{"compound": "water-solvated [Hf(C6H5O7)(OH)(H2O)3] complex", "system": "capped trigonal prismatic, singlet, ligand bound by 1 alcohol O and 2 carboxyl O, protonated at carboxyl O; ligand, in any protonation state: citrate", "method": "B3LYP-D4/C-PCM with 12 explicit outer waters", "mean bond length from Hf to the ligand's alcohol O [Å]": 2.116, "mean hafnium–carboxyl oxygen bond length [angstrom]": 2.186, "mean Hf–O(hydroxido) bond length [angstrom]": 2.071, "mean bond length ⟨Hf–Ow⟩ [angstrom]": 2.208, "number of H-bonds donated by the solute to the outer waters": 6, "no. of H-bonds accepted from outer H₂O": 8}
{"compound": "aqueous [Hf(C4H4O6)(H2O)6]²⁺", "system": "square antiprismatic, singlet, ligand bound by 1 alcohol O and 1 carboxyl O, protonated at alcohol O and carboxyl O; ligand, in any protonation state: L-tartrate", "method": "B3LYP-D4/C-PCM with 12 explicit outer waters", "mean bond length from Hf to the ligand's alcohol O [Å]": 2.025, "mean hafnium–carboxyl oxygen bond length [angstrom]": 2.211, "mean bond length ⟨Hf–Ow⟩ [angstrom]": 2.273, "number of H-bonds donated by the solute to the outer waters": 11, "no. of H-bonds accepted from outer H₂O": 3}